Computed values

TiTaWMo in Cmm2 was studied in DFT-PBEsol, where its Poisson's ratio (Hill) equals 0.360, its aggregate compressional wave velocity VP equals 4.885 km/s, its vt (polycrystal) equals 2.287 km/s and its Debye temperature derived from elastic moduli equals 304.3 K.
Within DFT (r2SCAN), NbPtGa in F4̄3m is found to have a Poisson's ratio (Hill) of 0.321, an aggregate compressional wave velocity VP of 5.085 km/s, a vt (polycrystal) of 2.610 km/s and a Debye temperature derived from elastic moduli of 330.6 K.
Within hybrid DFT (HSE06), LuAu₅ in F4̄3m is found to have a Poisson's ratio (Hill) of 0.442, an aggregate compressional wave velocity VP of 2.980 km/s, a vt (polycrystal) of 0.965 km/s and a Debye temperature derived from elastic moduli of 121.9 K.
Zr2MgIn in Pmmm was studied in DFT-PBEsol, where its Poisson's ratio (Hill) equals 0.299, its aggregate compressional wave velocity VP equals 4.753 km/s, its vt (polycrystal) equals 2.546 km/s and its Debye temperature derived from elastic moduli equals 305.7 K.